Simulation summary

crystal & space group & case & method & remark & result \\
\hline
amorphous InGaZnO4 of low density (4.75 g/cm³) & - & O atom (bonded to 2 Ga and 1 Zn at 1.84 to 1.95 Å), defect-free, quenched sample 6 & LAK on r2SCAN geometries & such values missed their lab check; a learned potential made the glass & ¹⁷O quadrupole coupling C_Q (eQV_zz/h) 4.57 MHz \\
Si substituting for Ni at the coincidence interface of Pnma NiSi(010) with two sheets of graphene & - & substituting for Ni 1.0 Å from the interface plane, one antisite atom per 1.13 nm², matched at 4:21 surface cells, rotated by 12.6°, graphene strained by 2.4% and 1% & r2SCAN+rVV10 & not checked against measurements; an idealized interface, with no sites tried inside the graphene; the antisite atom relaxes over 1 Å off that site & energy change on moving the solute from a substitutional site in bulk NiSi to the segregation site -1.95 eV \\
amorphous oxide with a metal composition of In:Ga:Zn = 4:1:1 & - & O atom (bonded to 1 In, 1 Ga and 2 Zn; 2.50 Å from the defect) at interstitial H (charge +1; as a hydroxyl; nearest metals Ga at 2.5 Å, In at 2.5 Å, In at 2.5 Å, Zn at 2.7 Å and In at 3.3 Å) & r2SCAN & such values missed their lab check; a learned potential made the glass; the sign means little, as η is near 1 & ¹⁷O quadrupole coupling C_Q (eQV_zz/h) 3.07 MHz; η (EFG) 0.95 \\
monoclinic ordered Hf$_{0.5}$Zr$_{0.5}$O$_{2}$ & Pc & copper dopant on a hafnium site, polar orthorhombic phase, Hf and Zr in alternate (001) planes, charge -2, spin 1/2, about C1 symmetry, nucleus: Cu with 5 O at 1.99 to 2.21 Å, part of the defect and with the most spin & HSE06 & transition-metal guests' couplings missed their lab check; much of the isotropic part may be the PAW potential's error; the orbital term is left out, and may be large & isotropic hyperfine coupling constant a$_{iso}$ for ⁶³Cu -287 MHz \\